Calculated properties

Task: estimate the PBEsol result for Zn on the Pb site in alpha-PbO2 (substituted fraction x = 1/8).
Answer: M_tot per cell 2.031 μB and largest atomic spin magnetic moment 0.490 μB

Q: What does r2SCAN give for Co substituting for Pt in FePtSb6 [C2/m] (1 in 4)?
A: The M_tot per cell is 0.998 μB and the largest atomic spin magnetic moment is 1.461 μB.

Task: estimate the rMS-RPBEl result for Bi substituting for Mg in Mg2AgInS4 [I-42m] (1 in 10) (remark: doubtful: the moment doesn't fit the electron count, so bands are partly filled on this k-mesh).
Answer: M_tot per cell 0.747 μB and largest atomic spin magnetic moment 0.197 μB

Task: estimate the r2SCAN result for As on the Se site (site 5 of 6) in cadmium mercury zinc selenide Cd3Hg2ZnSe6 [Pm] (substituted fraction x = 1/12) (remark: doubtful: the moment doesn't fit the electron count, so bands are partly filled on this k-mesh).
Answer: M_tot per cell 0.555 μB and largest atomic spin magnetic moment 0.148 μB